Calculations on a Ta atom occupying a Ga lattice site in beta-gallium oxide (charge +1, spin 1/2, on the Ga site with 6 O at a mean 2.00 Å, about Cs symmetry, nucleus: Ga with 4 O at 1.82 to 1.90 Å, 3.38 Å from the atom with the most spin) with DD-PBE0 on HSE06 geometries (remark: sensitive to the k-mesh) yield a nuclear quadrupole coupling constant (NQCC) of gallium-69 of 21.9 MHz and an atomic spin population (Voronoi partitioning) of 0.001 electrons.
With r²SCAN, we obtain for a Si atom occupying a Ge lattice site complexed with a Si atom occupying a Ge lattice site in hexagonal germanium dioxide (charge 0, C1 symmetry, local vibrational mode: the 3rd highest of 16) (remark: its lab check passed, but had no case like this; may lie within the host's longitudinal optical band) a Δω_harm (²⁸Si → ³⁰Si, both defect Si atoms) of -7.5 cm-1.
With r²SCAN, we obtain for CuAl2 (copper dialuminide) (I4/mcm) (C16 structure, in tension along [001], other stresses relaxed) a lowest phonon frequency at 5.6% tensile strain (small-supercell wavevectors, translational modes excluded, negative if imaginary) of 3.15 THz.
With r²SCAN, we obtain for a Fe atom occupying a N lattice site in Ta2N (ditantalum nitride) (P-31m) (the lowest of the inequivalent sites) (remark: not checked against measurements) a solution energy of Fe relative to bulk Fe and N2 of 6.64 eV.
Calculations on the aqueous conversion of [CrO3(C2H4O2)] (tetrahedral, singlet, ligand bound by 1 carboxyl O, protonated at carboxyl O) to [CrO2(C2H3O2)(OH)] (trigonal bipyramidal, singlet, ligand bound by 2 carboxyl O) (balanced by liquid water; ligand, in any protonation state: acetate) with LC-ωPBE-D3(BJ)/SMD//B3LYP-D4 with no outer waters (remark: not checked against measurements) yield a change in standard Gibbs free energy at 25 °C of 11.4 kJ mol⁻¹.
Calculations on a surface Hf atom (bonded to 3 O and 4 F, and to C of the adsorbate; 2.2 Å below the adsorbate-free surface's top heavy atom) beside intact adsorbed AlMe3 on HfO2(-111) (monoclinic, fluorinated, F coverage 18.3 nm⁻²) (coverage 0.76 per nm²) with r2SCAN ΔSCF on r2SCAN+rVV10 geometries (remark: its lab check passed, but had no case like this; the surface is metastable, as it has a lower form; partly dissociated, with a bond stretched by over 18%; its calibration, in a metal, may not carry over; at best metastable, as a reacted form is lower; a bond of the surface opens; less sure, as electrons probably drifted into a level that the hole pulls down; less sure for a transition metal in a compound) yield a Hf 4f7/2 binding energy (referenced to the vacuum level of the adsorbate-free surface, calibrated to one measured line) of 24.35 eV.
Calculations on intact adsorbed Si2H6 on pristine β-Si3N4(0001) (coverage 0.67 per nm²) with r2SCAN on r2SCAN+rVV10 geometries (remark: the surface is metastable, as it has a lower form; at best metastable, as a reacted form is lower) yield a vacuum-level shift upon adsorption (vs. the adsorbate-free surface) of -0.47 eV.
With LC-ωPBE-D3(BJ)/SMD//B3LYP-D4, we obtain for the aqueous cleavage of the Si-N bond of Si(NH2)(OH)2-NHSiH3 (a cluster model of silicon nitride) by HF2⁻ with NH4⁺ (3 further explicit waters, etchant at 1 mol/L, its parts already together, associative path) (remark: this method missed its lab check; probably overstates the barrier, as another protonated group would leave first; ωB97M-V's Si-N barriers are far below those from measured etch rates) an overall free-energy barrier ΔG‡ (25 °C, largest climb from the reactants or any earlier minimum) of 45.6 kJ mol⁻¹ and a log10 k (Eyring, per bond, k in s⁻¹, 25 °C, 1 M preassociated etchant) of 4.8.